First-principles data

Formula & Symmetry & Case & Theory & Remark & Result \\
\hline
wurtzite AlN & P63mc & C on N's site, charge +2, spin 1/2, about Cs symmetry, nucleus: C with 1 N at 1.59 Å and 4 Al at 1.95 to 2.30 Å, part of the defect and with the most spin & HSE06 & this charge is never the stable one; the ground state is unsure & principal ¹³C hyperfine value (smallest in size) -8.95 MHz; principal ¹³C hyperfine value (middle in size) -9.80 MHz; principal ¹³C hyperfine value (largest in size) 158 MHz; core-polarization part of the isotropic ¹³C hyperfine coupling -63.5 MHz \\
β-phase Si3N4 (0001) surface with areal densities of 6.0 NH2/nm² and 6.0 NH/nm² & - & band of the antisymmetric N-H stretch of NH2 bonded to Si (2 modes per cell) at the reacting site after the step N-H* + Hf(NMe2)4 → N-Hf(NMe2)3* + HNMe2, 1.5 nm² supercell & GGA-PBEsol & such values missed their lab check in r2SCAN+rVV10; the product may have lower forms & harmonic wavenumber (intensity-weighted mean) 3497 cm-1 \\
Re_W in free-standing monolayer Janus 2H-WSSe & - & - & HSE06 & such values missed their lab check & transition level above valence band (+1/0) 1.37 eV; transition level below conduction band (+1/0) 0.87 eV; transition level relative to the vacuum level (+1/0) -4.44 eV \\
free pair of neutral vanadium and technetium atoms & - & energy: CM frame, scattering: classical, potential: repulsive part, state: lowest found & scalar-relativistic MP2 & not checked against measurements; less sure, as one determinant describes the pair poorly; far from CCSD(T), as second order isn't enough & momentum-transfer cross section (at 100 eV) 3.45 Å²; momentum-transfer cross section (at 300 eV) 2.31 Å²; momentum-transfer cross section (at 1000 eV) 1.34 Å²; momentum-transfer cross section (at 3000 eV) 0.689 Å² \\
V_O–H complex near the a-Al2O3/a-InGaZnO4 interface & - & 1.5 Å from interface 1 on the amorphous InGaZnO4 side & HSE06 & one site in one model; the passivant doesn't stay bonded at the defect & net spin moment (charge state +3) 0.00 μB; length of the H atom's shortest bond, to O (charge state +3) 0.987 Å; intrinsic atomic orbital (IAO) charge of the H atom (charge state +3) 0.37 e \\
Si(100)-(2×1) surface with every surface dimer terminated by one Cl per atom & - & etch step (*Ge)2SiCl2 + HCl(g) → (*Ge)SiCl3 + *GeH (HCl breaking the Si-Ge back bond; once the site has reacted with 1 Cl2; Ge in place of three of the site's Si neighbours), surface unit cell of 1.18 nm² & RPBE//r²SCAN+rVV10 & not checked against measurements; includes the strain of a crowded layer & adsorption energy before reaction (negative if bound) 0.08 eV; reaction energy (from the separated reactants to the product) 0.62 eV; reaction energy (from the separated reactants to the product, at the best site found) -0.08 eV \\
isolated slab with 6 metal-atom layers built from bulk ferroelectric Pca21 Hf0.5Zr0.5O2 in the (100) orientation & - & polar axis along c, alternating Hf and Zr planes, 3 H2O adsorbed per 26 Å² surface cell on each side & r²SCAN+rVV10 & not checked against measurements & polar displacement in the film's middle as a share of the bulk's (along the bulk's direction) 99 %; polar displacement of the cations relative to the anions in the film's middle (in-plane magnitude) 0.285 Å; polar displacement of the cations relative to the anions in the film's middle (toward the positive face) 0.005 Å \\
aqueous-phase hydrolysis of the In-As linkage by water in the In(OH)2(H2O)-AsH2 cluster representing InAs & - & hydrolysis in pure H₂O, 3 explicit waters in addition to the reactants & PBE0-D3(BJ)/SMD//B3LYP-D4 & this method missed its lab check; includes the metal's uptake of water; the metal may hold too few waters & Gibbs energy of the reactant complex relative to the separated reactants (25 °C) -8.4 kJ/mol; Gibbs energy of the first transition state relative to the separated reactants (H transfer, 25 °C) 79.6 kJ/mol; Gibbs energy of the intermediate relative to the separated reactants (with the bond whole and no new group other than water on the metal, 25 °C) 44.7 kJ/mol; Gibbs energy of the second transition state relative to the separated reactants (In-As breaks, 25 °C) 57.8 kJ/mol; Gibbs energy of the product complex relative to the separated reactants (25 °C) 48.8 kJ/mol \\
L12 Rh3Ta & - & - & r²SCAN + Boltzmann transport & this method missed its lab check & phonon-limited resistivity at 295 K 8.28 μΩ cm; phonon-limited resistivity at 373 K 10.7 μΩ cm; phonon-limited resistivity at 673 K 20.1 μΩ cm \\
clean NiAl(110) surface & - & F atom (bonded to 2 Al of the surface) of reacted hexafluorobutadiene (split into 2 × F (on Al) and C4F4 (on Al and Ni)), surface coverage 1.08 nm⁻² & r²SCAN on r²SCAN+rVV10 geometries & other products may be lower & Bader charge of F (ground state) -0.93 e; Bader charge of F (with the core hole, counting its charge) -0.16 e; adsorbate's gain of Bader electrons with the core hole (which overstates the charge transfer) 0.32 \\
Co at the symmetric (11-21)[1-100] tilt GB in Ru (hcp) & - & substituted for Ru, areal solute concentration 1.19 atoms/nm² & LDA + Landauer transport & the same calculation in r2SCAN missed its lab check on pure metals' clean boundaries; what a magnetic solute adds depends strongly on the functional; the functionals differ on the solute's moment; may not be converged; its magnetic state is unsure & specific resistance added to the clean boundary's 0.023 fΩ m²; specific resistance 0.418 fΩ m²; mean electron reflection probability 39.6 %; Landauer conductance per area 0.9465 ×10¹⁵ S/m² \\
gas-phase reaction Ta(CH3O)5 → TaO(CH3O)4 + CH3 & - & - & r²SCAN+rVV10//PBE0-D3(BJ) & not checked against measurements & reaction enthalpy at 298 K 329.6 kJ/mol \\